Mn2Fe2Co3 [R3m] / MEAM (force field) / volume: 11.7 Å³/atom
C5H13Cl3N2Zn [P21] / SevenNet-0+D3(BJ) (machine-learned potential) / formation energy: -0.47 eV/atom
Ba<sub>3</sub>OS<sub>4</sub>Si [No. 160], pressure: 2 GPa / HSE06 / theoretical smallest direct gap: 3.857 eV
Al<sub>3</sub>CoNi<sub>2</sub>Ru<sub>2</sub> [No. 160], ε_[1-100] = +1%, uniaxial / HSEsol / theoretical band gap: 0.00 eV
Mn<sub>3</sub>Pt [No. 115], ε_[100] = +1.6%, uniaxial / PBEsol+DMFT / largest lasting moment of a d shell in the paramagnet: 3.007 μB / largest instantaneous moment of a d shell: 3.320 μB
Pb4HgS5 [R-3m] / r²SCAN / formation energy: -0.54 eV/atom
RuSc<sub>6</sub>Se<sub>2</sub> [No. 189] / SevenNet-0 (machine-learned potential) / elastic constant C44: 24.32 GPa / Poisson's ratio (Hill average): 0.368 / longitudinal speed of sound in a polycrystal: 4.797 km/s / transverse speed of sound in a polycrystal: 2.189 km/s / elastic Debye temperature: 270.9 K
Mg2CrTaN4 [P2/m], +0.75% uniaxial strain along [100] / GGA-PBEsol / largest spin moment on one atom: 2.424 μB / energy relative to the unstrained cell: 0.660 meV/atom / uniaxial stress, positive in tension: 3.036 GPa